Zn3TeO6 (trizinc tellurate) (#146), -3.6% (0001) biaxial strain; HSE06@PBE; computed smallest direct gap 3.190 eV
InGa2As3 (#119), biaxially strained by +1.6% in the (001) plane, cell otherwise fixed; RPBE; minimum optical phonon frequency ω_min at the Γ point (imaginary modes negative) 57.85 cm^-1
GaB7N4P4 (#25); GFN1-xTB (tight binding); computed energy gap 0.43 eV
CrTe2, sheet, +1% uniaxial strain in its plane, at right angles to a shortest lattice vector; DFT (PBEsol); E_vac − EF 5.09 eV